Calculated properties

Q: What does DD-PBE0 on HSE06 geometries give for the Cu$_{\mathrm{i}}$ defect in monoclinic hafnium(IV) oxide (charge 0, spin 1/2, about C1 symmetry, nucleus: Hf with 7 O at 2.04 to 2.29 Å, 4.29 Å from the atom with the most spin) (remark: hardly checked against measurements for such a metal; this charge is never the stable one; the orbital term is left out, and may be large; the isotropic part lacks core polarization)?
A: The isotropic ¹⁷⁷Hf hyperfine coupling a is 42.9 MHz and the axial ¹⁷⁷Hf hyperfine coupling b (A∥ = a + 2b) is 1.24 MHz.

Task: estimate the r²SCAN + spin-orbit coupling result for NbPd$_{2}$ in Immm, No. 71 (remark: not checked against measurements).
Answer: squared Drude plasma energy (along a) 49.8 eV², squared Drude plasma energy (along b) 37.2 eV² and squared Drude plasma energy (along c) 19.6 eV²

Q: What does HSE06-D3(BJ)//r²SCAN+rVV10 give for an inhibitor layer of butanethiol (bound by BuSH + OH* → C4H9S* + H2O) on amorphous WO3 with 4.1 OH per nm² (a model of tungsten's native oxide) (1.46 nm² cell) (remark: r2SCAN+rVV10 missed its lab check on layers' densities and losses; one patch of a glass that a learned potential made; the full layer is unfavourable at 200 °C and 100 Pa; this layer may not form)?
A: The saturation coverage (until sites run out or further molecules gain over 0.5 eV less than the first) is 2.7 molecules per nm².

Q: What does r²SCAN-D4//ωB97X-D3(BJ) give for gaseous IrOBr2 (name: dibromooxoiridium) (remark: not checked against measurements)?
A: The vertical ionization energy is 9.11 eV, the adiabatic ionization energy is 9.07 eV, the vertical electron affinity is 2.29 eV, the adiabatic electron affinity is 2.68 eV and the anion vertical detachment energy is 3.13 eV.

Q: What does optB88-vdW//r²SCAN+rVV10 give for an inhibitor layer of thiophene (bound by thiophene → C4H3S* + ½ H2) on TiN (100), bare (1.78 nm² cell) (remark: r2SCAN+rVV10 missed its lab check on layers' densities and losses; its electronic state is in doubt; this layer may not form)?
A: The reaction energy per added molecule (from 0 to 0.6 per nm²) is -0.39 eV, the reaction energy per added molecule (from 0.6 to 1.1 per nm²) is -0.46 eV, the reaction energy per added molecule (from 1.1 to 1.7 per nm²) is -0.46 eV, the reaction energy per added molecule (from 1.7 to 2.2 per nm²) is -0.46 eV, the reaction energy per added molecule (from 2.2 to 2.8 per nm²) is -0.55 eV and the reaction energy per added molecule (from 2.8 to 3.4 per nm²) is -0.51 eV.

Q: What does r²SCAN+rVV10 give for a C atom (in C6H6N; bonded to N and 2 C) of the adsorbed product of the step OH* + aniline → NHPh* + H2O on hydroxylated monoclinic ZrO2(-111), with 4.5 bridging OH per nm² (coverage 0.75 per nm²) (remark: the product may have lower forms)?
A: The bond length C-N is 1.38 Å, the bond length C-C is 1.41 Å and the height above the adsorbate-free surface's top heavy atom is 1.2 Å.

Q: What does vdW-DF2 give for dicobalt hexacarbonyl tert-butylacetylene adsorbed on bare Ru(0001) (coverage 0.63 per nm², intact) (remark: partly dissociated, with a bond stretched by over 18%)?
A: The shortest bond from adsorbate C to surface Ru is 2.15 Å.

Task: estimate the LAK on r²SCAN geometries result for a Zn atom (bonded to 4 O; 2.30 Å from the defect) at an O vacancy (charge 0; the missing O was bonded to 1 In and 3 Zn; nearest metals In at 1.7 Å, Zn at 1.8 Å, Zn at 1.9 Å, Zn at 2.3 Å and Zn at 3.4 Å) in amorphous In-Zn-O with In:Zn = 1:3 (remark: such values missed their lab check; a learned potential made the glass).
Answer: quadrupole coupling C_Q of ⁶⁷Zn 26.3 MHz